hexagonal Ca3BBiO3 in #194; PBEsol; static dielectric constant: 14.5